Within r2SCAN+rVV10, a W atom (bonded to 6 F, and to N of the surface) of intact adsorbed WF6 on (101̄0)-oriented AlN whose outermost Al atoms each carry one NH₂ and whose outermost N atoms each carry one H (adsorbate coverage of 1.08 per nm²) (remark: at best metastable, as a reacted form is lower; a bond of the surface opens) is found to have a shortest bond length W-F of 1.87 Å, a longest bond length W-F of 2.02 Å, a bond length W-N (to the surface) of 1.95 Å and a height above the adsorbate-free surface's top heavy atom of 1.7 Å.
F on O's site next to P on Si's site in Si2N2O in Cmc21 (in its lowest form at each charge) was studied in hybrid DFT (HSE06) (remark: not checked against measurements), where its transition level above the valence band top at a hydrostatic volume change of -1.5% (0/-2) equals 5.310 eV, its transition level above the valence band top at a hydrostatic volume change of +1.5% (0/-2) equals 5.171 eV, its transition level above the valence band top at -2% biaxial strain in the (001) plane (0/-2) equals 5.344 eV, its transition level above the valence band top at +2% biaxial strain in the (001) plane (0/-2) equals 5.163 eV, its transition level above the valence band top at -1% strain under uniaxial stress along [100] (0/-2) equals 5.263 eV and its transition level above the valence band top at +1% strain under uniaxial stress along [100] (0/-2) equals 5.210 eV.
CHCHCCHCCHCH adsorbed on Al/Cu-terminated η2-CuAl(001) (axes b < c < a) was studied in RPBE//rev-vdW-DF2 (remark: the same calculation in rev-vdW-DF2 missed its lab check), where its formation energy (against CH4(g) and H2(g)) equals 10.29 eV.
HI adsorbed on Ru(0001) precovered with 1.9 chd per nm² (1.59 nm² cell, chd: 1,3-cyclohexadiene) was studied in r2SCAN+rVV10//rev-vdW-DF2 (remark: the same calculation in rev-vdW-DF2 missed its lab check on clean surfaces), where its adsorption energy (negative if bound) equals -0.82 eV.
Within DFT (r2SCAN), interstitial Si at the core of the 90° Shockley partial dislocation with C core atoms in SiC in F4̄3m (Burgers vector 1/6⟨112⟩, line along ⟨110⟩, glide plane (111), core structure: glide set, with the double-period reconstruction, one defect per 12.3 Å of line) (remark: not checked against measurements; an electronic state is unsure) is found to have a transition level above the bulk valence band (+2/+1, at the core) of 0.65 eV, a transition level above the bulk valence band (+1/0, at the core) of 1.34 eV, a transition level above the bulk valence band (0/-1, at the core) of 1.65 eV, a transition level above the bulk valence band (+3/+2, in the bulk) of 1.28 eV and a transition level above the bulk valence band (+2/0, in the bulk) of 1.42 eV.
Within RPBE//rev-vdW-DF2, the loss of one Cl atom from adsorbed SiCl₂N(CH₃)₂ to the Co/Si-terminated CoSi₂(110) surface, leaving SiClN(CH₃)₂* and Cl* (remark: the top lies below the separated reactants or products) is found to have an activation barrier from the adsorbed reactant of 0.09 eV.
Within ωB97M-V/SMD//B3LYP-D4, the aqueous cleavage of the Si-O bond of Si(OSiH3)2(OH)-OH (a cluster model of SiO2) by HF2⁻ with NH4⁺ (3 further explicit waters, etchant at 1 mol/L, its parts already together, associative path) (remark: this method missed its lab check) is found to have a gas-phase electronic part of the Gibbs energy barrier at 25 °C of -12.1 kJ/mol, a continuum solvation part of the Gibbs energy barrier at 25 °C of 5.1 kJ/mol, a zero-point part of the Gibbs energy barrier at 25 °C of 7.2 kJ/mol, a thermal enthalpy part of the Gibbs energy barrier at 25 °C of -2.6 kJ/mol and an entropic (-TΔS) part of the Gibbs energy barrier at 25 °C of 60.5 kJ/mol.
Within r2SCAN ΔSCF on r2SCAN+rVV10 geometries, an N atom (bonded to 2 C and Zr, and to Zr of the surface; one of 2 alike) of intact adsorbed Zr(NEtMe)4 on hydroxylated monoclinic ZrO₂(1̄11) surface (4.5 bridging OH/nm²) (adsorbate coverage of 0.75 per nm²) (remark: not checked against measurements; a bond of the surface opens) is found to have a core-level N 1s binding-energy shift (relative to N bonded to 2 C and Zr in gaseous Zr(NEtMe)4) of -0.45 eV, an initial-state part of the N 1s shift (relative to N bonded to 2 C and Zr in gaseous Zr(NEtMe)4) of 0.69 eV and a final-state (screening) part of the N 1s shift (relative to N bonded to 2 C and Zr in gaseous Zr(NEtMe)4) of -1.14 eV.
A surface Cu atom (bonded to O, and to Cl of the adsorbate; 0.8 Å below the adsorbate-free surface's top heavy atom; one of 2 alike) beside reacted Si2Cl6 (split into Cl4Si2 (on Cu and O) and 2 × Cl (on Cu)) on bare Cu2O(111) (coverage 0.81 per nm²) was studied in PBEsol ΔSCF on r2SCAN+rVV10 geometries (remark: its lab check passed, but had no case like this; another termination may be more stable; the surface is metastable, as it has a lower form; other products may be lower; less sure for a transition metal in a compound), where its core-level Cu 2p3/2 binding-energy shift (relative to the substrate's own line) equals 0.11 eV.
Si₂H₆(ads) on Si-terminated t-MoSi₂(112) (Cl precoverage = 4.8 nm⁻²) (cell cross-section 1.24 nm^2) was studied in rev-vdW-DF2, where its longest Si-H bond length within the adsorbate equals 1.50 Å and its Si-Si bond length within the adsorbate equals 2.36 Å.
a 5-layer stack of MoSe2 in AbA BcB CaC BcB AbA stacking (sites lettered from the bottom, anions in capitals) was studied in HSE06-D3(BJ) on r2SCAN+rVV10 geometries (remark: not checked against measurements), where its electrostatic potential step (vacuum above minus below) equals 0.0 mV and its out-of-plane 2D polarization (positive upward) equals 0.000 pC/m.
ZnO (space group P63mc) with 1.39% V occupancy of the Zn sites (5.9×10²⁰ V atoms per cm³) (regularly spaced neutral dopants, constrained to the pristine r2SCAN cell) was studied in DFT (r2SCAN) (remark: not checked against measurements), where its mean linear lattice strain if the cell were freed equals 0.085 %, its lattice strain along c if the cell were freed equals 0.079 %, its lattice strain perpendicular to c if the cell were freed equals 0.087 %, its linear lattice strain per dopant density equals 1.44 Å³ and its calculated change in the band gap from the dopants' lattice strain alone equals -0.004 eV.
Within hybrid DFT (HSE06), the C-for-Si substitution in the near-interface region of the SiO₂/4H-SiC(112̄0) stack (0.6 Å into the amorphous SiO2 from interface 2, at a site bonded to 1 C + 3 O) (remark: one site in one model; this method missed its lab check) is found to have a transition level above valence band of 4H-SiC (+2/0) of 0.40 eV, a transition level below conduction band of 4H-SiC (+2/0) of 2.73 eV, a transition level above valence band of amorphous SiO2 (+2/0) of 2.52 eV and a transition level below conduction band of amorphous SiO2 (+2/0) of 4.95 eV.
Within DD-PBE0 on HSE06 geometries, Mg on Ga's site next to Zn on Ga's site in wurtzite GaN in P63mc (charge 0, spin 1, about Cs symmetry, nucleus: Ga with 4 N at 1.93 to 1.95 Å, 3.76 Å from the atom with the most spin, mean of 2 alike) (remark: probably depends on the cell's size) is found to have a quadrupole coupling eQVzz/h of ⁶⁹Ga of -5.37 MHz and a net spin on the atom (in its Voronoi cell) of -0.002 electrons.
Re in P63/mmc was studied in RPBE on rescaled r2SCAN geometries (remark: not checked against measurements), where its bulk ballistic conductance per area at 300 K (along [10-10]) equals 1.10 ×10¹⁵ S/m².
Copper impurity atoms dissolved in TaN in P6̄2m (rich limits from the elemental reference phases or the onset of spontaneous vacancy formation, neglecting secondary compound phases) was studied in RPBE on r2SCAN geometries (remark: not checked against measurements; may not be converged with the cell's size; this route is in doubt), where its equilibrium activation energy of diffusion as an interstitial, from its most stable site (Ta-rich) equals 5.74 eV and its equilibrium activation energy of diffusion as an interstitial, from its most stable site (N-rich) equals 7.71 eV.
Cleavage along a (111) plane doped with Pt at Ir sites in Ir in Fm3̄m (3.91 Pt atoms/nm² (1 per 4 primitive surface cells), charge-neutral supercell, cleaved between atomic layers 2.22 Å apart) was studied in PBEsol on rescaled r2SCAN geometries (remark: not checked against measurements), where its change in the rigid work of separation per Pt atom (from the pure crystal's) equals -0.52 eV, its peak traction (in rigid separation, estimated at r2SCAN's peak opening) equals 41.9 GPa and its relative change in the peak traction (from the pure crystal's, estimated at r2SCAN's peak opening) equals -6.2 %.
A Si atom (bonded to 3 Si at 2.31 to 2.34 Å and 1 In at 2.52 Å; bonded to the added In; 5.2 Å into the Si from the interface) at In on Si's site with added H (charge 0; 3.2 Å into the Si from the interface) in a stack of SiO₂ film on the Si(001) substrate was studied in r2SCAN ΔSCF on HSE06 geometries (remark: atoms' shifts narrowly missed their lab check; one small model of the interface; the frozen core made Si's shifts 12% too large in test molecules), where its core-level Si 2p binding-energy shift (relative to the mean line inside the Si without the defect) equals -0.41 eV.
The reaction Zn-O + H2 → Zn-H + H-O of one molecule with one Zn-O bond in glassy Zn₂SiO₄ (one Zn–O bond (3.36 Å, chosen for a low saddle-point energy), Zn under attack 3-fold coordinated by O, leaving O shared by 1 Si and 2 Zn at 65°, 113° and 139° to the bond) was studied in rev-vdW-DF2 on r2SCAN+rVV10 geometries (remark: the same calculation in r2SCAN+rVV10 missed its lab check on reaction energies; a learned potential made the glass; other bonds change too; the search is unsure in glasses with a metal; reducing the cations instead may be far more favourable; the attacked bond doesn't fully break; counted from a lower form of the glass), where its reaction energy (from the free gas and the empty glass, negative if favourable) equals -0.59 eV.
N trapped at a vacancy in Au in Fm-3m (vacancies in equilibrium, under 1 bar each of NH3 and H2, if no compound forms) was studied in r2SCAN+rVV10 on rescaled r2SCAN geometries (remark: not checked against measurements), where its log10 of the solubility in N atoms per host atom (100 °C) equals -62.8, its log10 of the solubility in N atoms per host atom (400 °C) equals -33.7 and its log10 of the solubility in N atoms per host atom (800 °C) equals -20.0.
Within RPBE//rev-vdW-DF2, adsorbed CHCHCHCHCCHCH on Ni–Si-terminated NiSi(010) (lattice constants ordered b < a < c) (remark: the same calculation in rev-vdW-DF2 missed its lab check) is found to have a formation energy (against CH4(g) and H2(g)) of 8.96 eV.
Within RPBE on r2SCAN geometries, the recoil ejection of HfF2 from the surface of reconstructed bare monoclinic HfO₂(001) with 2.8 nm⁻² of O sites then each taken by 2 F (kick along the outward normal to the entire HfF₂ group with the ligands it shares with neighbours, 4 Hf–O and 2 F–Hf surface bonds, Hf 1.21 Å beneath the top atom, cell area 1.06 nm², 0 K) (remark: not checked against measurements; may be of another electronic state than r2SCAN's) is found to have a frozen-atom removal energy (to take neutral HfF2 far away with every atom frozen) of 14.90 eV.
InN (space group P63mc) with 2.78% O occupancy of the N sites (8.9×10²⁰ O atoms per cm³) (neutral dopants on a regular lattice, r2SCAN cell of the dopant-free crystal, SOC off) was studied in TASK on r2SCAN geometries (remark: the same calculation in HSE06 missed its lab check), where its rise of the absorption edge (undoped host with as many electrons in rigid bands) equals 1.693 eV, its optical effective mass (undoped host with as many electrons in rigid bands) equals 0.390 m_e and its unscreened plasma energy (undoped host with as many electrons in rigid bands) equals 1.77 eV.
Within optB88-vdW//rev-vdW-DF2, the elementary step AlClI₂* → AlI₂* + Cl* on D0₂₃-type ZrAl₃(110) with Al termination (remark: this method puts whole depositions too far uphill) is found to have a reaction energy (each species adsorbed separately) of -0.07 eV.
Within r2SCAN+rVV10, a gain peak (mostly the Hf-H stretch of HfH bonded to four O) in the infrared difference spectrum (after less before, reacting groups only, field normal to the surface, 20 cm-1 line width) of the step O-Hf(OMe)3* → O-HfH(OMe)2* + H2C=O (earlier: Hf(OMe)4 monomer binds at O-H and loses OMe as MeOH) on low-cristobalite SiO₂(101) (single-silanol coverage: 4.9 nm⁻²) (supercell cross-section 1.6 nm²) (remark: not checked against measurements; the product may have lower forms) is found to have an infrared intensity gained (per cell, as that of one line of the same height) of 190 km/mol.
Within r2SCAN with HSE06 band edges, a substitutional Pb impurity at the Hf site (PbHf) in hafnon (HfSiO₄) is found to have a highest stable charge of 0.00 e and a lowest stable charge of -2 e.
Within DFT (PBEsol), the SnS-type monolayer Sn₂STe with Sn and S in the upper half and Sn and Te in the lower half (relaxed from a polar initial structure) (remark: not checked against measurements) is found to have a lattice constant along the armchair axis of 4.496 Å, a lattice constant along the zigzag axis of 4.247 Å, a thickness between its outer atomic planes of 2.87 Å, a polar displacement of the metals along the armchair axis of 0.316 Å, an in-plane 2D polarization of 250 pC/m and an electrostatic potential step (vacuum above minus below) of 0.042 V.
Within DFT (r2SCAN), the Ti-N pair (Ti on Al's site and interstitial N) in CuAl2 in I4/mcm (θ phase structure, 96-site supercell, 3.99 Å apart, sharing no host neighbours, N beside 4 Al) (remark: not checked against measurements) is found to have a binding energy (positive if they attract) of -0.291 eV.
the gas-phase protolysis Ti(OH)I3 + H2O → Ti(OH)2I2 + HI was studied in ωB97M-V//ωB97X-D3(BJ), where its Eckart tunneling factor at the highest transition state (100 °C) equals 1.8, its Eckart tunneling factor at the highest transition state (200 °C) equals 1.4, its Eckart tunneling factor at the highest transition state (300 °C) equals 1.3 and its Eckart tunneling factor at the highest transition state (400 °C) equals 1.2.
diffusion of the interstitial B along the coincidence interface of C54 TiSi2(001) with Si-terminated 3C-SiC(111) (supercell of 3:7 surface unit cells, 10.7° in-plane rotation, 1.6% and 1% strain applied to SiC, indexed with a < b < c) was studied in DFT (PBEsol) (remark: the same calculation in r2SCAN missed its lab check; an idealized interface), where its migration barrier (along [110]) equals 1.78 eV, its migration barrier (in the plane, perpendicular to [110]) equals 1.78 eV, its migration barrier in the easiest direction minus the bulk's equals 0.03 eV and its migration barrier in the easiest direction minus the bulk's, plus the segregation energy equals -0.36 eV.
Within transition-state theory on RPBE//r2SCAN+rVV10, the reaction N-Zr(NH2)2(NMe2)* + NH3 → N-Zr(NH2)3* + HNMe2 (co-reactant's ligand exchange; following N-H* + Zr(NMe2)4 → N-Zr(NMe2)3* + HNMe2 and then N-Zr(NMe2)3* + NH3 → N-Zr(NH2)(NMe2)2* + HNMe2 and then N-Zr(NH2)(NMe2)2* + NH3 → N-Zr(NH2)2(NMe2)* + HNMe2; the grafted Zr is bonded to one N, one NH and one NH2 of the surface) on (0001)-oriented beta-Si₃N₄ with surface concentrations of 6.0 NH₂/nm2 and 6.0 NH/nm2 (slab area 1.50 nm² per cell) (remark: r2SCAN+rVV10 missed its lab check on barriers) is found to have a log10 of the rate of crossing the barrier in s⁻¹ (from the gas at 1 Torr, per free site, 100 °C) of -7.6, a log10 of the rate of crossing the barrier in s⁻¹ (from the gas at 1 Torr, per free site, 200 °C) of -5.6, a log10 of the rate of crossing the barrier in s⁻¹ (from the gas at 1 Torr, per free site, 300 °C) of -4.2, a log10 of the rate of crossing the barrier in s⁻¹ (from the gas at 1 Torr, per free site, 400 °C) of -3.3, a log10 of the rate constant of crossing the barrier in s⁻¹ (from the adsorbed state, 100 °C) of -1.1 and a log10 of the rate constant of crossing the barrier in s⁻¹ (from the adsorbed state, 200 °C) of 1.8.
Within PBEsol on r2SCAN geometries, a substitutional Hf impurity at the Ni site (HfNi) in Ni₃Si in Pm3̄m (rich limits from the elemental reference phases or the onset of spontaneous vacancy formation, neglecting secondary compound phases) (remark: not checked against measurements) is found to have a solution energy (Ni-rich, Hf from bulk Hf) of 0.81 eV and a solution energy (Si-rich, Hf from bulk Hf) of 0.10 eV.